Simulation summary

Formula, Case, Theory, Result
AlN, "hydrogen–titanium complex (H(i)–Ti(Al)), charge -1, Cs symmetry, local vibrational mode: the 3rd highest of 3", r²SCAN, fraction of the mode's kinetic energy localized on the defect's H atom 0.95; polar angle θ of the displacement relative to c (defect H) 10 degrees
GaN, "manganese–lithium complex (Mn(Ga)–Li(Ga)), charge 0, Cs symmetry, local vibrational mode: the 3rd highest of 7, mostly of atoms other than the defect's Li, in a phonon gap", r²SCAN, fraction of the mode's kinetic energy on a nearby N atom 0.27; normalized kinetic energy distribution (KED) weight in the mode for a neighboring N atom 2.00 Å away from the defect's Li 0.23; proportion of the vibrational mode's kinetic energy carried by an N neighbour 1.99 Å away from the Li of the defect (greater share of 2 such neighbours) 0.10; fraction of the mode's kinetic energy on an N atom 1.99 Å from the defect's Li (smaller fraction of 2 such atoms) 0.10; fraction of the mode's kinetic energy localized on the defect's Li atom 0.04